First-principles data

We ran BEEF-vdW on the point defect Sn<sub>Sb</sub> in Sc<sub>4</sub>SbTe<sub>3</sub> (space group Cmmm) (1 in every 4 substituted) and found that its density of states within about 0.4 eV of the Fermi level is 0.706 states/eV per atom.